Q: What does DFT-r2SCAN give for PtAg4Au [C2/m]?
A: The enthalpy of formation is -0.1 eV atom⁻¹.

Q: What does r2SCAN+rVV10 give for Cs3Np2ScSe6 [C2/m]?
A: The enthalpy of formation is -1.8 eV atom⁻¹.

Task: estimate the DFT-r2SCAN result for KLa5O13V2 [C2/m].
Answer: enthalpy of formation -3.4 eV atom⁻¹

Task: estimate the r2SCAN+rVV10 result for AuBr6I2Rb [P-1].
Answer: enthalpy of formation -0.5 eV atom⁻¹